Compound & Case & Functional & Remark & Diagonal component of the surface stress tensor along the 5.81 Å cell edge (tension positive) [N/m] & Surface stress component perpendicular to the 5.81 Å axis (positive in tension) [N/m] & Unsigned shear surface stress along the cell's 5.81 Å side [N/m] \\
\hline
unsupported (010) thin film of β-phase (C2/m) Ga$_{2}$O$_{3}$ with a thickness of 9 cation layers & indices defined for lattice constants 12.2, 3.0, 5.8 Å, nothing adsorbed & r2SCAN+rVV10 & not checked against measurements & -0.25 & 2.49 & 0.52 \\